{"formula": "AlNbO6Pb2", "sg": "Pmm2", "xc": "DFT (r2SCAN)", "remark": "doubtful", "electron effective mass m* [m_0]": 1.01}
{"formula": "NaKSeO4", "sg": "I-4", "xc": "DFT (r2SCAN)", "electron effective mass m* [m_0]": 0.63}
{"formula": "Bi2CaO6", "sg": "P-31m", "xc": "mBJ", "electron effective mass m* [m_0]": 0.56}
{"formula": "CdMgTe4Zn2", "sg": "P-42m", "xc": "r²SCAN+D4", "electron effective mass m* [m_0]": 0.13}
{"formula": "Al2GaIn2Sb5", "sg": "I-4m2", "xc": "DFT-PBEsol", "remark": "doubtful: the gap is so narrow that the bands may be inverted", "electron effective mass m* [m_0]": 0.02}
{"formula": "CaI4Sn", "sg": "C2/m", "xc": "OFR2", "electron effective mass m* [m_0]": 0.43}
{"formula": "BaSSrTe", "sg": "R3m", "xc": "optB88-vdW", "electron effective mass m* [m_0]": 0.41}
{"formula": "BeHgGe2P4", "sg": "I-4", "xc": "HISS", "electron effective mass m* [m_0]": 0.39}
{"formula": "BeCa3N2O", "sg": "P4/mmm", "xc": "DFT-PBEsol", "electron effective mass m* [m_0]": 0.35}
{"formula": "Al2As5In4P", "sg": "P3m1", "xc": "DFT (r2SCAN)", "electron effective mass m* [m_0]": 0.07}
{"formula": "Ag4Br5Na", "sg": "I4/mmm", "xc": "EV93", "electron effective mass m* [m_0]": 0.26}
{"formula": "AlAs3GaIn", "sg": "P3m1", "xc": "DFT (r2SCAN)", "electron effective mass m* [m_0]": 0.06}
{"formula": "Cd3PbS4", "sg": "I-42m", "xc": "DFT (r2SCAN)", "electron effective mass m* [m_0]": 0.62}
{"formula": "HfO3Ra", "sg": "Pm-3m", "xc": "DFT (LDA)", "electron effective mass m* [m_0]": 0.47}
{"formula": "Ga3S2SbSe4", "sg": "Cm", "xc": "DFT (r2SCAN)", "electron effective mass m* [m_0]": 0.71}
{"formula": "BeCd3TeSe3", "sg": "R3m", "xc": "BEEF-vdW", "electron effective mass m* [m_0]": 0.10}